Simulation summary

PBEsol run on TiMnRhGe [F-43m], +0.8% biaxial strain in the (001) plane finished: energy relative to the unstrained structure = 1.823 meV/atom, average in-plane stress (tensile positive) = 3.171 GPa
PBEsol run on InSbF6 [C2/m], +0.75% shear strain between [100] and [010] finished: energy relative to the unstrained structure = 0.043 meV/atom, shearing stress = 0.100 GPa
SevenNet-l3i5 (machine-learned potential) run on hafnium molybdenum germanide (HfMoGe) [#62], +3% biaxial strain parallel to (100) finished: energy relative to the unstrained structure = 16.17 meV/atom, average in-plane stress (tensile positive) = 4.948 GPa
PET-OMAD-S (machine-learned potential) run on Al2NP [#31], +1.5% biaxial strain parallel to (001) finished: energy relative to the unstrained structure = 5.476 meV/atom, average in-plane stress (tensile positive) = 3.933 GPa
MACE-MPA-0 (machine-learned potential) run on Cd3ZnSe3Te [#8], +1.5% [100] uniaxial strain finished: energy relative to the unstrained structure = 0.924 meV/atom, axial stress under uniaxial loading (tensile positive) = 0.661 GPa
PBEsol run on Na2GeN2 [#139], +0.75% biaxial strain parallel to (100) finished: energy relative to the unstrained structure = 0.660 meV/atom, average in-plane stress (tensile positive) = 0.859 GPa
rigid-ion Morse (force field) run on barium strontium oxide (Ba2SrO3) [#71], +3% [010] uniaxial strain, lateral dimensions fixed finished: energy relative to the unstrained structure = 6.888 meV/atom, axial stress under uniaxial loading (tensile positive) = 3.531 GPa
PBEsol+D3(BJ) run on zincblende MgSe [#216], -1.2% biaxial strain parallel to (111) finished: energy relative to the unstrained structure = 1.970 meV/atom, average in-plane stress (tensile positive) = -1.018 GPa
r2SCAN run on GaAl2As2Sb [#119], +2.25% [100] uniaxial strain finished: energy relative to the unstrained structure = 3.932 meV/atom, axial stress under uniaxial loading (tensile positive) = 2.240 GPa
WC run on magnesium cadmium sulfide (MgCd5S6) [#8], -3.6% biaxial strain parallel to (010) finished: energy relative to the unstrained structure = 16.41 meV/atom, average in-plane stress (tensile positive) = -2.868 GPa
PET-OMat-S (machine-learned potential) run on lanthanum yttrium oxide (LaYO3) [#156], -2.25% biaxial strain parallel to (0001) finished: energy relative to the unstrained structure = 12.27 meV/atom, average in-plane stress (tensile positive) = -5.859 GPa
r2SCAN+D4 run on CsRbTl2Hg2S4 [#3], +1% biaxial strain parallel to (001) finished: energy relative to the unstrained structure = 0.366 meV/atom, average in-plane stress (tensile positive) = 0.171 GPa
PBEsol run on lithium silver aluminum selenide (LiAgAl2Se4) [#121], +5.4% [110]/[001] shear strain finished: energy relative to the unstrained structure = 4.110 meV/atom, shearing stress = 1.050 GPa
PBEsol run on sphalerite (ZnS), +3% [110] uniaxial strain finished: energy relative to the unstrained structure = 4.769 meV/atom, axial stress under uniaxial loading (tensile positive) = 2.730 GPa
LDA run on magnesium zinc oxide (Mg3ZnO4) [#156], +0.75% biaxial strain parallel to (0001) finished: energy relative to the unstrained structure = 0.950 meV/atom, average in-plane stress (tensile positive) = 1.723 GPa
PET-OMAD-S (machine-learned potential) run on GaB3Sb2As2 [#8], -2% [010] uniaxial strain finished: energy relative to the unstrained structure = 3.112 meV/atom, axial stress under uniaxial loading (tensile positive) = -2.915 GPa